Calculated properties

(110) CoFe surface (Pm-3m), slab thickness = 3.9 Å
functional: DFT-LDA
DOS near EF (about ±0.2 eV): 0.847 states/eV per atom
spin polarization P close to the Fermi level: -38.06 %
largest local spin magnetic moment μ_spin: 2.647 μB

CaCuP (P63/mmc), Ge_P, substitution level 1/8
functional: r²SCAN
DOS near EF (about ±0.4 eV): 0.131 states/eV per atom

ordered CdSe0.25Te0.75 (Pmm2), Sb_Se, substitution level 1/4
functional: r²SCAN
substitutional energy: 2.10 eV

InGa5Te6 (Cm)
functional: SevenNet-0+D3(BJ) (machine-learned potential)
remark: without LO-TO splitting
maximum zone-center phonon frequency (no LO-TO splitting): 236 1/cm

(11-20) CrNi3 surface (P-6m2), slab thickness = 6.2 Å
functional: SevenNet-l3i5 (machine-learned potential)
surface energy γ: 2.66 J/m²

NaCrSe2, slab cut parallel to the (11-20) plane, ~8 Å thick, indexed on the ordered crystal's axes, outermost Na replaced by Cu
functional: GGA-PBE
calculated E_gap: 0.00 eV

ordered Na0.5Li0.5BaPdH3 (P-3m1)
functional: r²SCAN
electron band mass: 0.48 m_e

NbWSe4 (C2/m), 2D slab, 1L nanosheet
functional: r²SCAN
work function: 5.47 eV

(11-20) wurtzite cadmium telluride surface, slab thickness = 4.6 Å
functional: revPBE+D3(BJ)
ionization potential (IP): 5.46 eV
expt.: CdTe (F-43m): ionisation energy = 5.9 eV (photoemission threshold)

Zn4S3Se (P3m1), (11-20) surface, 7.7 Å film
functional: GGA-PBEsol
surface energy γ: 0.42 J/m²

ordered Sn0.25Ge0.75 (P-4m2), Ge_i (q = 0), 32-atom simulation cell
functional: GGA-PBEsol
largest displacement magnitude among host-lattice atoms: 0.115 angstrom

MoSSe, Cl substituting for Se in a sheet, 8.33% Cl
functional: GFN1-xTB (tight binding)
calculated largest energy gap near the Fermi level: 1.046 eV
calculated energy separation between the highest filled and lowest empty states: 0.000 eV

AuAlTe2 (P3m1), (11-20) surface, 8.8 Å film
functional: BLYP
ionization potential (IP): 4.96 eV

MoTeSe, 2D slab
functional: HSE06@PBE
remark: doubtful
ionization potential (IP): 5.20 eV

(10-10) hexagonal gallium phosphide surface, slab thickness = 6.6 Å
functional: rSCAN
surface energy γ: 0.76 J/m²
expt.: GaP (F-43m): surface energy = 2.6 J/m² (single crystal, (100) face, indentation bend fracture)

scandium monosulfide (Immm), Zr_Sc, doped with 6.25% zirconium and biaxially strained by -0.75% in the (110) plane
functional: DFT-LDA
DOS near EF (about ±0.4 eV): 0.507 states/eV per atom